Computed values

## F-terminated m-HfO₂(1̄11) (18.3 F nm⁻²), ligand transfer F* + SiHCl(CH3)2 → H* + SiFCl(CH3)2, which hands H to a top Hf atom (originally bonded to 5 F and 3 O), lateral cell area of 1.31 nm²
RPBE//r2SCAN+rVV10 results
remark: r2SCAN+rVV10 missed its lab check on barriers; the product has a lower form; the starting site has a lower form; the surface is metastable, as it has a lower form
overall barrier (largest rise from any state to a later one, desorption included): 1.46 eV

## inward diffusion of H at the stepped Rh(211) surface, 1.4 H atoms/nm², from its most stable site up to 2.15 Å deep to that 2.15 to 4.3 Å deep
RPBE on rescaled rev-vdW-DF2 geometries results
remark: the same calculation in rev-vdW-DF2 missed its lab check
overall barrier (without zero-point energy): 0.51 eV